DFT results

rhombohedral HfO3Sn (R3m), (0001) plane strained biaxially by -1.5% | PET-OMAD-S (machine-learned potential) | energy difference ΔE with respect to the unstrained lattice 5.873 meV per atom | average in-plane stress (tensile positive) -4.452 GPa
tetragonal Ni2Sc3Zn (P4/mmm), (100) plane strained biaxially by +1.2% | PET-OMat-S (machine-learned potential) | energy difference ΔE with respect to the unstrained lattice 1.925 meV per atom | average in-plane stress (tensile positive) 1.497 GPa
orthorhombic AgCs4Cu3 (Pmm2), (001) plane strained biaxially by -1% | PBEsol | energy difference ΔE with respect to the unstrained lattice 0.479 meV per atom | average in-plane stress (tensile positive) -0.215 GPa
zinc-blende CdTe (F-43m), +2.25% shear strain between [110] and [001] | r2SCAN | energy difference ΔE with respect to the unstrained lattice 1.106 meV per atom | shear stress component 0.449 GPa